DFT results

## fcc nickel, ferromagnetic (111) planes stacked antiferromagnetically
DFT (PBE) results
calculated bandgap energy: 0.00 eV
lab value: Ni (Fm-3m): band gap 0 eV (a metal, no gap)

## monoclinic Ge4 S1 Se7 (space group C2)
PET-OMat-S+D3(BJ) (machine-learned potential) results
remark: doubtful: it relaxed to a cell whose proportions differ from the given one's by over 8%
lowest q = 0 optical phonon frequency ν<sub>opt</sub> (minus sign if imaginary): 39.85 1/cm